Within HSE06, fluorine substituting for oxygen in amorphous indium gallium zinc oxide (In:Ga:Zn = 2:1:2) (O site originally coordinated by Ga (1.80 Å), Zn (1.96 Å) and In (2.10 Å), E_F at the CBM, referenced to ½F2 and ½O2) (remark: a learned potential made the glass; not checked against measurements; one site in one model; in a larger cell the conduction band may take its electrons) is found to have a formation energy (charge -1) of 1.07 eV.
Mo/N-terminated β-Mo2N(001) with adsorbed MoO(NH3)Cl4 was studied in RPBE//rev-vdW-DF2 (remark: the same calculation in rev-vdW-DF2 missed its lab check), where its formation energy (against Mo(s), HCl(g), NH3(g), H2O(g) and H2(g)) equals -4.23 eV.
surface-bound SiH2 on PtSi (011) in the b < a < c axis setting, Si-terminated was studied in optB88-vdW//rev-vdW-DF2 (remark: the same calculation in rev-vdW-DF2 missed its lab check), where its formation energy (against SiH4(g) and H2(g)) equals -0.48 eV.
Within HISS, Cl_i in low-density a-InGaZnO4 (ρ = 5.53 g/cm³) (where the charge -1 state is a chloride ion with Cl bound to one Zn at 2.28 Å and another at 2.63 Å, Fermi energy at the conduction band edge, relative to half a Cl2 molecule) (remark: a learned potential made the glass; not checked against measurements; one site in one model) is found to have a formation energy (charge -1) of -1.56 eV.